| Formula | System | Functional | Result |
|---|---|---|---|
| the product complex of the gas-phase ligand exchange WH3(O)F + AlH3 → WH4(O) + AlH2F | singlet | ωB97X-D3(BJ) | W-F distance (bond that the reaction breaks) 3.72 Å; W-F Mayer bond order (bond that the reaction breaks) 0.00; Al-H distance (bond that the reaction breaks) 3.33 Å; Al-H Mayer bond order (bond that the reaction breaks) 0.00; W-H distance (bond that the reaction forms) 1.70 Å; W-H Mayer bond order (bond that the reaction forms) 0.96 |
| the product complex of the gas-phase ligand exchange WOF4 + SiCl(CH3)3 → WOClF3 + SiF(CH3)3 | singlet | ωB97X-D3(BJ) | W-F distance (bond that the reaction breaks) 2.36 Å; W-F Mayer bond order (bond that the reaction breaks) 0.17; Si-Cl distance (bond that the reaction breaks) 4.14 Å; Si-Cl Mayer bond order (bond that the reaction breaks) 0.00; W-Cl distance (bond that the reaction forms) 2.29 Å; W-Cl Mayer bond order (bond that the reaction forms) 1.09 |